Calculated properties

Within r²SCAN+U, CaCoMg₃₀O₃₂ (No. 123) is found to have a volume of 9 Å³ per atom. CrMg₂S₈Y₃ (No. 166) was studied in r2SCAN, where its volume equals 23 Å³ per atom. Br₄Cl₃Nb₃Se (No. 156) was studied in HSE06, where its calculated band gap equals 1.6 eV. Within r2SCAN, BiLuO₆Yb₂ (No. 14) is found to have an electrons per atom (filled shells, O 2p) of 4.9 and a band centre from the valence band top (filled shells, O 2p) of -2.82 eV. Bi₄Hf₂Ni₄Zr (No. 121) was studied in r2SCAN, where its gap slope with pressure equals 11.4 meV/GPa, its calculated gap slope with log volume equals -1.21 eV, its calculated least direct gap slope with log volume equals -1.42 eV and its hydrostatic bulk modulus equals 106 GPa. Within r²SCAN+rVV10, Bi₂InLa (No. 123) is found to have a mean Bader charge (La) of 1.34 e, a mean Bader charge (In) of 0.14 e and a mean Bader charge (Bi) of -0.74 e. Rh6Zn5In (Immm) was studied in r2SCAN, where its electrons per atom (filled shells, In 5p) equals 2.4 and its band centre from the Fermi level (filled shells, In 5p) equals -3.74 eV. Sr₂NiCmO₆ (No. 225) was studied in r²SCAN+U, where its nearest neighbours (Ni–O) equals 1.96 Å, its nearest neighbours (Cm–O) equals 2.08 Å and its nearest neighbours (Sr–O) equals 2.85 Å. Ni2NbSn (Fm-3m) was studied in r2SCAN, where its interband ε2 (3 eV) equals 33 and its interband ε2 (5 eV) equals 11. Within r2SCAN, MnSbSn (No. 69) is found to have a width of hyperbolic range of 0.00 eV and a mean interband ε2 from 800 to 2500 nm of 63. Y5As4S (Immm) was studied in r2SCAN, where its permittivity at 633 nm (ε1) equals 9.4 and its permittivity at 633 nm (ε2) equals 5.8. Cl₃CrRb (No. 2) was studied in r²SCAN+U+rVV10, where its mean field temperature equals 163 K, its Curie Weiss temperature equals -171 K, its magnon bandwidth equals 21 meV and its fastest magnon speed equals 9.7 km/s.